Calculated properties

Task: estimate the r2SCAN+rVV10 result for the reaction SiMe3(NMe2) → SiC5H15N(H)* (in which the surface's O-H bond parts, with what it took from the surface in brackets; SiMe3(NMe2) = (dimethylamino)trimethylsilane) on a-TiO2 (4.1 OH/nm²) (cell footprint 1.46 nm²) (remark: not checked against measurements; one patch of a glass that a learned potential made).
Answer: energy change of reaction from isolated reactants to adsorbed products -1.56 eV

Task: estimate the HSE06-D3(BJ)//r2SCAN+rVV10 result for the reaction N-H* + Si3H8 → N-SiH2(SiH3)* + SiH4 on non-crystalline Si3N4 with 4.3 surface NH2 and 4.3 surface NH per square nanometer (cell footprint 1.16 nm²) (remark: not checked against measurements; its edge-sharing tetrahedra may be unusually reactive; one patch of a glass that a learned potential made; other bonds change too; the slab has a lower form).
Answer: energy change of reaction from isolated reactants to adsorbed products -1.21 eV, overall reaction energy, separated reactants to separated products -0.80 eV and product desorption energy 0.41 eV

Task: estimate the r2SCAN+rVV10//rev-vdW-DF2 result for the conversion of adsorbed RhF6 and adsorbed aluminum into adsorbed RhF5 and adsorbed AlF on Rh(111) (remark: this method puts whole depositions too far uphill; the energy of spin polarization is rev-vdW-DF2's; the slab's lower magnetic state isn't used).
Answer: reaction energy at infinite separation of the adsorbed species -3.71 eV

Q: What does r2SCAN+rVV10 give for the reaction Ru(tmm)(CO)3 → Ru(tmm)(CO)2* + CO (Ru(tmm)(CO)3 = tricarbonyl(trimethylenemethane)ruthenium) at a full inhibitor layer of acetic acid (bound by AcOH + OH* → C2H3O2* + H2O; 3.9 per nm²), less one molecule per cell, on a-Ta2O5 (4.7 OH/nm²) (cell footprint 1.27 nm²) (remark: not checked against measurements; one patch of a glass that a learned potential made; other bonds change too; the slab has a lower form)?
A: The energy change of reaction from isolated reactants to adsorbed products is 0.42 eV and the overall reaction energy, separated reactants to separated products is 0.57 eV.

Q: What does r2SCAN+rVV10 give for the reaction Ru(tmm)(CO)3 → C7H5O3Ru* + H* (by C-H scission; Ru(tmm)(CO)3 = tricarbonyl(trimethylenemethane)ruthenium) at a full inhibitor layer of acetic acid (bound by AcOH → C2H3O* + O* + ½ H2; 3.9 per nm²) on bare Mo(110) slab (cell footprint 1.54 nm²) (remark: not checked against measurements; the inhibitors move aside, over an unknown barrier)?
A: The energy change of reaction from isolated reactants to adsorbed products is -0.18 eV.

Q: What does rev-vdW-DF2 give for SiH2F* → SiHF* + H* on W(110) (remark: not checked against measurements)?
A: The reaction energy at infinite separation of the adsorbed species is -0.37 eV.

Q: What does rev-vdW-DF2 on r2SCAN+rVV10 geometries give for the reaction Si-N + NH3 → Si-NH2 + H-N of one molecule with one Si-N bond in a-Si4O5N2 (one representative bond, length 1.76 Å, reacting Si center with 3 O and 1 N neighbors, departing N with 3 Si at 111° and 119° relative to the bond) (remark: the same calculation in r2SCAN+rVV10 missed its lab check on reaction energies; a learned potential made the glass)?
A: The reaction energy ΔE referenced to the isolated molecule and the bare glass, negative if favorable is 1.68 eV.

Task: estimate the r2SCAN+rVV10//rev-vdW-DF2 result for the reaction CO* → C* + O* on Si-terminated C49-TiSi2(021) (axes a < c < b) (remark: not checked against measurements).
Answer: reaction energy at infinite separation of the adsorbed species -1.84 eV

Q: What does HSE06-D3(BJ)//r2SCAN+rVV10 give for the reaction PH* → P* + H* (decomposition of an adsorbed fragment; the group's H moves to a surface Si atom that is bonded to its site) bridging neighbouring atoms of two dimers in one row (Si and Si) on otherwise clean silicon (001)-(2×1) surface (cell cross-section 2.36 nm² parallel to the surface) (remark: not checked against measurements; the surface rearranged as it relaxed)?
A: The reaction energy to the product at the most stable site found is -1.17 eV.

Q: What does optB88-vdW//rev-vdW-DF2 give for the conversion of adsorbed CCH2CHC and adsorbed oxygen into adsorbed CCHCHC and adsorbed OH on Ir(111) (remark: not checked against measurements)?
A: The reaction energy at infinite separation of the adsorbed species is 0.17 eV.

Task: estimate the RPBE//rev-vdW-DF2 result for the H-elimination step cyclo[C(CHCH2)CH(O)CHCHCHCH]* → cyclo[C(CHCH)CH(O)CHCHCHCH]* + H* on an Ru(10-15) slab (remark: not checked against measurements).
Answer: reaction energy at infinite separation of the adsorbed species 0.35 eV

Q: What does ωB97M-V//r2SCAN+rVV10 give for the reaction Si2H6 → SiH2(SiH3)* + H* (opening one of the surface's Si-O bonds) on SiO2 (amorphous, dried, strained exposed Si, 1.4 free OH/nm²) (cell footprint 1.45 nm²) (remark: not checked against measurements; one patch of a glass that a learned potential made; the slab has a lower form)?
A: The energy change of reaction from isolated reactants to adsorbed products is -1.75 eV.

Q: What does HSE06-D3(BJ)//r2SCAN+rVV10 give for the reaction HexSH → C6H13S* + H* (by S-H scission; HexSH = hexanethiol) on a-Al2O3 (7.2 OH/nm²) (cell footprint 1.11 nm²) (remark: not checked against measurements; one patch of a glass that a learned potential made; the slab has a lower form)?
A: The energy change of reaction from isolated reactants to adsorbed products is -0.85 eV.

Task: estimate the rev-vdW-DF2 result for *SiCl3N(C(CH3)(NCH3))(CH3) → *Me-amd + *SiCl3 on NiSi(111) (Ni/Si-term.) (Me-amd: N,N'-dimethylacetamidinate) (remark: not checked against measurements; a lower, chelated state may have been missed).
Answer: reaction energy at infinite separation of the adsorbed species -1.39 eV

Q: What does rev-vdW-DF2 give for N atom transfer from adsorbed CCN to the Si-terminated CoSi2(111) surface, leaving C2* (remark: not checked against measurements; the surface itself rearranges)?
A: The reaction energy at infinite separation of the adsorbed species is 0.78 eV.

Task: estimate the optB88-vdW//r2SCAN+rVV10 result for the reaction O-H* + SiMe3(NMe2) → O-SiMe3* + HNMe2 (SiMe3(NMe2) = (dimethylamino)trimethylsilane) on hydroxylated monoclinic ZrO2(-111), with 4.5 bridging OH per nm² (1.33 nm² cell) (remark: not checked against measurements).
Answer: energy change of reaction from isolated reactants to adsorbed products -1.55 eV, overall reaction energy, separated reactants to separated products -1.02 eV and product desorption energy 0.52 eV

Q: What does optB88-vdW//rev-vdW-DF2 give for the reaction cyclo[C(O)CH2CHCHCHCHCHCH]* + O* → cyclo[C(O)CHCHCHCHCHCHCH]* + OH* on Cu(111) (remark: not checked against measurements)?
A: The reaction energy at infinite separation of the adsorbed species is -0.34 eV.

Task: estimate the rev-vdW-DF2 result for the conversion of AlCl* + H* to Al* + HCl* over Al3Ti(110) with Al termination (remark: this method puts whole depositions too far uphill).
Answer: reaction energy at infinite separation of the adsorbed species 1.61 eV

Q: What does r2SCAN+rVV10 give for the reaction MoCl5 → MoCl4* + Cl* at a full inhibitor layer of butanal (bound by butanal → C4H7O* + ½ H2; 5.6 per nm²), less one molecule per cell, on bare TiN(100) (1.78 nm² cell) (remark: not checked against measurements; a product has no bond to the surface, and might desorb; its electronic state is in doubt)?
A: The energy change of reaction from isolated reactants to adsorbed products is -2.27 eV.

Q: What does RPBE//rev-vdW-DF2 give for the reaction Ir(C2H4)2(Cp)* → Ir(cyclo[CCHCHCHCH])(C2H4)2* + H* on Si-terminated IrSi(011) (axes b < a < c) (remark: this method puts whole depositions too far uphill; an adsorbed state has a lower form, perhaps behind a barrier)?
A: The reaction energy at infinite separation of the adsorbed species is -0.90 eV.

Task: estimate the RPBE//rev-vdW-DF2 result for the reaction H2* → 2 H* on Al-terminated θ-CuAl2(001) precovered with 15.7 Al per nm² (1.46 nm² cell) (remark: not checked against measurements; a stray imaginary mode, so a lower structure may lie near).
Answer: reaction energy at infinite separation of the adsorbed species -0.13 eV

Task: estimate the PBE0-D3(BJ) on r2SCAN+rVV10 geometries result for the reaction Si-N + H2 → Si-H + H-N of one molecule with one Si-N bond in hydrogenated amorphous silicon carbonitride (SiCN:H) with 39% H (modelled as Si36N22C28H54) (at one 1.78 Å bond picked as typical, with the attacked Si bonded to 3 N and 1 C, and the leaving N to 3 Si at angles of 120° and 125° to the bond) (remark: the same calculation in r2SCAN+rVV10 missed its lab check on reaction energies; the glass is a bond-switching model).
Answer: reaction energy ΔE referenced to the isolated molecule and the bare glass, negative if favorable 0.87 eV

Q: What does optB88-vdW//rev-vdW-DF2 give for the reaction Co(CH3N(CH2)CH2CH2N(CH3)CH3)Cl2* → CoCl2* + CH3N(CH2)CH2CH2N(CH3)CH3* on Co/Si-terminated CoSi(100) (remark: this method puts whole depositions too far uphill)?
A: The reaction energy at infinite separation of the adsorbed species is -0.36 eV.

Task: estimate the RPBE//rev-vdW-DF2 result for Hf(NH2)I2* → Hf(NH)I2* + H* on Hf/N-terminated HfN(100) (remark: this method puts whole depositions too far uphill; the program warned about an electronic state).
Answer: reaction energy at infinite separation of the adsorbed species -0.47 eV

Task: estimate the rev-vdW-DF2 result for the reaction AlCpI2* → AlI2* + (Cp)* on Al/Sc-terminated Al3Sc(111) (remark: this method puts whole depositions too far uphill).
Answer: reaction energy at infinite separation of the adsorbed species -0.46 eV

Q: What does r2SCAN+rVV10//rev-vdW-DF2 give for the decomposition of CH3C* to CH2C* and H* on the Sc/Si-terminated (010) surface of ScSi indexed with c < a < b (remark: not checked against measurements)?
A: The reaction energy at infinite separation of the adsorbed species is 0.05 eV.

Task: estimate the HSE06-D3(BJ)//r2SCAN+rVV10 result for the reaction HfCl4 → HfCl3* + Cl* at a full inhibitor layer of butanethiol (bound by BuSH + OH* → C4H9S* + H2O; 5.7 per nm²), less one molecule per cell, on Co native oxide surface model: wurtzite CoO(0001), 5.7 OH/nm², all bridging (cell footprint 1.40 nm²) (remark: not checked against measurements; in the adsorbed product the ligand only bridges to the surface; other bonds change too).
Answer: energy change of reaction from isolated reactants to adsorbed products -1.33 eV

Q: What does r2SCAN+rVV10//rev-vdW-DF2 give for the reaction Ta((CH3)3CN)(N(CH3)2)2(NH3)* → Ta((CH3)3CN)(HN(CH3)2)(N(CH3)2)(NH2)* on N-terminated ε-TaN(10-11) (remark: this method puts whole depositions too far uphill)?
A: The reaction energy at infinite separation of the adsorbed species is -0.31 eV.

Task: estimate the r2SCAN+rVV10//rev-vdW-DF2 result for BH2N(C(CH3)(NCH3))(CH3)* → Me-amd* + BH2* on the Ni(111) surface (Me-amd: N,N'-dimethylacetamidinate) (remark: not checked against measurements).
Answer: reaction energy at infinite separation of the adsorbed species 0.62 eV

Q: What does PBE0-D3(BJ) on r2SCAN+rVV10 geometries give for the reaction Si-O + NH3 → Si-NH2 + H-O of one molecule with one Si-O bond in porous low-k organosilicate glass (SiCOH) with two methyl groups per three Si atoms (simulated as Si27C18O45H54) (averaged over 3 representative bonds) (remark: the same calculation in r2SCAN+rVV10 missed its lab check on reaction energies; the glass is a bond-switching model)?
A: The reaction energy ΔE referenced to the isolated molecule and the bare glass, negative if favorable is 0.54 eV.

Task: estimate the r2SCAN+rVV10 result for the reaction [C2H5O]* + Hf(OtBu)4 → OtBu* + [C2H5O]Hf(OtBu)3 (Hf(OtBu)4 = tetrakis(tert-butoxo)hafnium) at a full inhibitor layer of ethanol (bound by EtOH + OH* → C2H5O* + H2O; 5.9 per nm²) on a-HfO2 (6.7 OH/nm²) (cell footprint 1.19 nm²) (remark: not checked against measurements; one patch of a glass that a learned potential made; the separated products may be too high).
Answer: overall reaction energy, separated reactants to separated products 0.60 eV

Task: estimate the RPBE//rev-vdW-DF2 result for the reaction H2* + I* → HI* + H* on Si-terminated TiSi(210) (axes b < c < a) (remark: not checked against measurements).
Answer: reaction energy at infinite separation of the adsorbed species 0.95 eV